Q: What does RPBE give for Ni5 Si2 Zn4 (Immm) (slab: large) (remark: −1.20 eV and −1.57 eV on other faces)?
A: The adsorption energy of HCOO by RPBE is -1.21 eV.